Simulation summary

| compound | case | method | remark | result |
|---|---|---|---|---|
| gas-phase silylation reaction ZnCl2 + Si2Cl6 → Zn(SiCl3)Cl + SiCl4 | - | transition-state theory with Eckart tunneling on ωB97M-V//ωB97X-D3(BJ) | not checked against measurements | log10 per-collision reaction probability (HPL, 100 °C) -25.8; log10 per-collision reaction probability (HPL, 200 °C) -21.3; log10 per-collision reaction probability (HPL, 300 °C) -18.4; log10 per-collision reaction probability (HPL, 400 °C) -16.3 |
| the gas-phase protolysis Ir(acac)(CO)2 + CH3SH → Ir(CH3S)(CO)2 + Hacac | Hacac: acetylacetone (enol), acac: acetylacetonate | transition-state theory with Eckart tunneling on ωB97M-V//ωB97X-D3(BJ) | this method missed its lab check on rates; in ωB97M-V at 300 °C it's limited by the products' separation, so only an upper bound; part of the path wasn't followed, so the barrier may be higher | log10 per-collision reaction probability (HPL, 100 °C) -12.8; log10 per-collision reaction probability (HPL, 200 °C) -9.9; log10 per-collision reaction probability (HPL, 300 °C) -8.3; log10 per-collision reaction probability (HPL, 400 °C) -7.5 |
| insertion channel of the gas-phase GeH2 + TiBr4 reaction leading to Ti(GeH2Br)Br3 | - | transition-state theory with Eckart tunneling on ωB97M-V//ωB97X-D3(BJ) | this method missed its lab check on rates; overstated, as the saddle lies below the reactants; may be far slower at low pressure | log10 per-collision reaction probability (HPL, 100 °C) -0.7; log10 per-collision reaction probability (HPL, 200 °C) -1.3; log10 per-collision reaction probability (HPL, 300 °C) -1.7; log10 per-collision reaction probability (HPL, 400 °C) -2.0 |
| SiH3N(CH3)2 + Ga(CH3)3 → SiH2(CH3)(N(CH3)2) + GaH(CH3)2 ligand-transfer reaction in the gas phase | - | transition-state theory with Eckart tunneling on ωB97M-V//ωB97X-D3(BJ) | not checked against measurements | log10 per-collision reaction probability (HPL, 100 °C) -17.9; log10 per-collision reaction probability (HPL, 200 °C) -15.5; log10 per-collision reaction probability (HPL, 300 °C) -13.9; log10 per-collision reaction probability (HPL, 400 °C) -12.8 |
| gas-phase protolysis MoH2Cp2 + H2O2 → MoH(OOH)Cp2 + H2 | - | transition-state theory with Eckart tunneling on ωB97M-V//ωB97X-D3(BJ) | this method missed its lab check on rates | log10 per-collision reaction probability (HPL, 100 °C) -32.2; log10 per-collision reaction probability (HPL, 200 °C) -26.4; log10 per-collision reaction probability (HPL, 300 °C) -22.5; log10 per-collision reaction probability (HPL, 400 °C) -19.8 |
| the gas-phase protolysis MoO2(acac)2 + CH3CH(CH3)OH → MoO2(CH3CH(CH3)O)(acac) + Hacac | Hacac: acetylacetone (enol), acac: acetylacetonate | transition-state theory with Eckart tunneling on ωB97M-V//ωB97X-D3(BJ) | this method missed its lab check on rates; overstated, as the saddle lies below the reactants | log10 per-collision reaction probability (HPL, 100 °C) -4.4; log10 per-collision reaction probability (HPL, 200 °C) -4.9; log10 per-collision reaction probability (HPL, 300 °C) -5.2; log10 per-collision reaction probability (HPL, 400 °C) -5.5 |
| gas-phase conversion of WO2(NH2)Cl to WO2(NH2)2 via protonolysis by NH3 with release of HCl | - | transition-state theory with Eckart tunneling on ωB97M-V//ωB97X-D3(BJ) | this method missed its lab check on rates | log10 per-collision reaction probability (HPL, 100 °C) -12.4; log10 per-collision reaction probability (HPL, 200 °C) -10.7; log10 per-collision reaction probability (HPL, 300 °C) -9.6; log10 per-collision reaction probability (HPL, 400 °C) -8.8 |
| gas-phase conversion of W(OH)2F4 to W(OH)3F3 via protonolysis by H2O with release of HF | - | transition-state theory with Eckart tunneling on ωB97M-V//ωB97X-D3(BJ) | this method missed its lab check on rates | log10 per-collision reaction probability (HPL, 100 °C) -13.7; log10 per-collision reaction probability (HPL, 200 °C) -12.1; log10 per-collision reaction probability (HPL, 300 °C) -11.1; log10 per-collision reaction probability (HPL, 400 °C) -10.3 |
| HfCl4 + GeH3 → HfCl3 + GeH3Cl (abstraction, gas phase) | - | transition-state theory with Eckart tunneling on ωB97M-V//ωB97X-D3(BJ) | not checked against measurements; a lower saddle may exist; strong spin-orbit coupling is left out | log10 per-collision reaction probability (HPL, 100 °C) -13.0; log10 per-collision reaction probability (HPL, 200 °C) -11.1; log10 per-collision reaction probability (HPL, 300 °C) -9.8; log10 per-collision reaction probability (HPL, 400 °C) -8.9 |
| gas-phase ligand exchange NbCp(CO)4 + AlH3 → NbH(CO)4 + AlH2Cp | - | transition-state theory with Eckart tunneling on ωB97M-V//ωB97X-D3(BJ) | not checked against measurements; in ωB97M-V at 300 °C it's limited by the products' separation, so only an upper bound | log10 per-collision reaction probability (HPL, 100 °C) -30.4; log10 per-collision reaction probability (HPL, 200 °C) -23.4; log10 per-collision reaction probability (HPL, 300 °C) -18.9; log10 per-collision reaction probability (HPL, 400 °C) -15.7 |
| gas-phase protolysis Ru(acac)3 + HI → Ru(acac)2I + Hacac | Hacac: acetylacetone (enol), acac: acetylacetonate | transition-state theory with Eckart tunneling on ωB97M-V//ωB97X-D3(BJ) | this method missed its lab check on rates | log10 per-collision reaction probability (HPL, 100 °C) -13.1; log10 per-collision reaction probability (HPL, 200 °C) -11.4; log10 per-collision reaction probability (HPL, 300 °C) -10.2; log10 per-collision reaction probability (HPL, 400 °C) -9.4 |
| gas-phase protolysis SiH(N(CH3)2)3 + CH3SH → SiH(N(CH3)2)2(SCH3) + HN(CH3)2 | - | transition-state theory with Eckart tunneling on ωB97M-V//ωB97X-D3(BJ) | this method missed its lab check on rates; part of the path wasn't followed, so the barrier may be higher | log10 per-collision reaction probability (HPL, 100 °C) -16.3; log10 per-collision reaction probability (HPL, 200 °C) -14.1; log10 per-collision reaction probability (HPL, 300 °C) -12.7; log10 per-collision reaction probability (HPL, 400 °C) -11.7 |
| the gas-phase protolysis Rh(hfac)(CO)2 + HCOOH → Rh(HCOO)(CO)2 + Hhfac | Hhfac: hexafluoroacetylacetone (enol), hfac: hexafluoroacetylacetonate | transition-state theory with Eckart tunneling on ωB97M-V//ωB97X-D3(BJ) | this method missed its lab check on rates; part of the path wasn't followed, so the barrier may be higher | log10 per-collision reaction probability (HPL, 100 °C) -7.3; log10 per-collision reaction probability (HPL, 200 °C) -6.7; log10 per-collision reaction probability (HPL, 300 °C) -6.4; log10 per-collision reaction probability (HPL, 400 °C) -6.1 |
| the gas-phase protolysis WCl5 + CH3C(O)OH → W(CH3C(O)O)Cl4 + HCl | - | transition-state theory with Eckart tunneling on ωB97M-V//ωB97X-D3(BJ) | this method missed its lab check on rates; part of the path wasn't followed, so the barrier may be higher; overstated, as the saddle lies below the reactants; strong spin-orbit coupling is left out | log10 per-collision reaction probability (HPL, 100 °C) -3.6; log10 per-collision reaction probability (HPL, 200 °C) -3.8; log10 per-collision reaction probability (HPL, 300 °C) -3.9; log10 per-collision reaction probability (HPL, 400 °C) -4.0 |
| the gas-phase oxidative addition Co(CH2CHCH2)(CO)2 + HI → CoH(CH2CHCH2)I(CO)2 | - | transition-state theory with Eckart tunneling on ωB97M-V//ωB97X-D3(BJ) | this method missed its lab check on rates; overstated, as the saddle lies below the reactants; may be far slower at low pressure | log10 per-collision reaction probability (HPL, 100 °C) -3.8; log10 per-collision reaction probability (HPL, 200 °C) -3.9; log10 per-collision reaction probability (HPL, 300 °C) -4.0; log10 per-collision reaction probability (HPL, 400 °C) -4.1 |
| exchange reaction GeH2(CH2CH3)2(g) + Zn(C2H5)2(g) → GeH(CH2CH3)3(g) + ZnH(C2H5)(g) | - | transition-state theory with Eckart tunneling on ωB97M-V//ωB97X-D3(BJ) | not checked against measurements | log10 per-collision reaction probability (HPL, 100 °C) -25.2; log10 per-collision reaction probability (HPL, 200 °C) -21.4; log10 per-collision reaction probability (HPL, 300 °C) -18.8; log10 per-collision reaction probability (HPL, 400 °C) -17.0 |
| gas-phase reaction WCl5 + cyclo[OSiH2OSiH2OSiH2OSiH2] → W(OSiH2OSiH2OSiH2OSiH2Cl)Cl4 | second reactant: a molecular model of a siloxane ring of four Si; surface modeled: silica | transition-state theory with Eckart tunneling on ωB97M-V//ωB97X-D3(BJ) (ωB97X-V for some structures) | not checked against measurements; strong spin-orbit coupling is left out | log10 per-collision reaction probability (HPL, 100 °C) -9.9; log10 per-collision reaction probability (HPL, 200 °C) -9.2; log10 per-collision reaction probability (HPL, 300 °C) -8.6; log10 per-collision reaction probability (HPL, 400 °C) -8.2 |
| gas-phase protolysis Hf(N(CH3)2)3Cp + CH3OH → Hf(N(CH3)2)3(CH3O) + CpH | - | transition-state theory with Eckart tunneling on ωB97M-V//ωB97X-D3(BJ) | this method missed its lab check on rates; part of the path wasn't followed, so the barrier may be higher | log10 per-collision reaction probability (HPL, 100 °C) -12.9; log10 per-collision reaction probability (HPL, 200 °C) -11.4; log10 per-collision reaction probability (HPL, 300 °C) -10.4; log10 per-collision reaction probability (HPL, 400 °C) -9.7 |
| the gas-phase protolysis Pt(CH3)CpI2 + HI → PtCpI3 + CH4 | - | transition-state theory with Eckart tunneling on ωB97M-V//ωB97X-D3(BJ) | this method missed its lab check on rates | log10 per-collision reaction probability (HPL, 100 °C) -24.2; log10 per-collision reaction probability (HPL, 200 °C) -20.0; log10 per-collision reaction probability (HPL, 300 °C) -17.3; log10 per-collision reaction probability (HPL, 400 °C) -15.3 |
| the gas-phase protolysis CrO2Cl2 + (CH3)2NNH2 → CrO2(CH3N(CH3)NH)Cl + HCl | - | transition-state theory with Eckart tunneling on ωB97M-V//ωB97X-D3(BJ) | this method missed its lab check on rates; part of the path wasn't followed, so the barrier may be higher | log10 per-collision reaction probability (HPL, 100 °C) -10.1; log10 per-collision reaction probability (HPL, 200 °C) -9.4; log10 per-collision reaction probability (HPL, 300 °C) -8.8; log10 per-collision reaction probability (HPL, 400 °C) -8.5 |
| gas-phase conversion of MoO2Br2 to MoO2(CH3CH2O)Br via protonolysis by CH3CH2OH with release of HBr | - | transition-state theory with Eckart tunneling on ωB97M-V//ωB97X-D3(BJ) | this method missed its lab check on rates | log10 per-collision reaction probability (HPL, 100 °C) -9.5; log10 per-collision reaction probability (HPL, 200 °C) -8.8; log10 per-collision reaction probability (HPL, 300 °C) -8.2; log10 per-collision reaction probability (HPL, 400 °C) -7.8 |
| gas-phase ligand exchange MoO2(acac)2 + SiH3N(CH3)2 → MoO2(N(CH3)2)(acac) + SiH3OC(CH3)(CHC(CH3)(O)) | acac: acetylacetonate | transition-state theory with Eckart tunneling on ωB97M-V//ωB97X-D3(BJ) | not checked against measurements | log10 per-collision reaction probability (HPL, 100 °C) -17.7; log10 per-collision reaction probability (HPL, 200 °C) -15.7; log10 per-collision reaction probability (HPL, 300 °C) -14.4; log10 per-collision reaction probability (HPL, 400 °C) -13.4 |
| gas-phase conversion of Ru(OH)F4 to Ru(OH)2F3 via protonolysis by H2O with release of HF | - | transition-state theory with Eckart tunneling on ωB97M-V//ωB97X-D3(BJ) | this method missed its lab check on rates; needs a change of spin, so may be far slower; overstated, as the saddle lies below the reactants | log10 of the reaction efficiency per collision at 100 °C in the high-pressure limit, quartet path 0.0; log10 of the reaction efficiency per collision at 200 °C in the high-pressure limit, quartet path -0.2; log10 of the reaction efficiency per collision at 300 °C in the high-pressure limit, quartet path -0.7; log10 of the reaction efficiency per collision at 400 °C in the high-pressure limit, quartet path -1.3 |
| gas-phase protolysis Cu(P(CH3)3)Cp + HCOOH → Cu(P(CH3)3)(HCOO) + CpH | - | transition-state theory with Eckart tunneling on ωB97M-V//ωB97X-D3(BJ) | this method missed its lab check on rates | log10 per-collision reaction probability (HPL, 100 °C) -7.4; log10 per-collision reaction probability (HPL, 200 °C) -6.8; log10 per-collision reaction probability (HPL, 300 °C) -6.5; log10 per-collision reaction probability (HPL, 400 °C) -6.2 |